{"formula": "kotulskite (PdTe)", "sg": "P63/mmc", "case": "(11-20) surface, 12.5 Å film", "xc": "vdW-DF3-opt1", "density of states within about 0.2 eV of the Fermi level [states/eV per atom]": 0.472}
{"formula": "hexalithium uranate (Li6UO6)", "sg": "R-3m", "case": "Li-site Na (NaLi), 16.7% Na", "xc": "HSE06", "calculated widest gap near the Fermi level [eV]": 4.149, "calculated gap between filled and empty levels [eV]": 4.149}
{"formula": "intermetallic LaRuCo2 (11-20)", "sg": "R3m", "case": "4.1 Å film", "xc": "HSE06", "calculated band gap [eV]": 0.00}
{"formula": "calcium metavanadate (CaV2O6)", "sg": "C2/m", "case": "vanadium-site Ti (Ti_V), 1 in 6", "xc": "PBEsol", "net spin moment of the cell [μB]": 1, "largest spin moment on one atom [μB]": 0.380}